Simulation summary

orthorhombic TiTaNbMo2Tc2 (space group Pnma), element: Tc, temperature: 2000, vacancies: 2 by PET-MAD, by classical dynamics (remark: an upper limit) => log10 of the Tc tracer diffusion coefficient (or its upper bound) at 2000 K with 2% Tc vacancies, from MD with a universal interatomic potential -8.10 cm²/s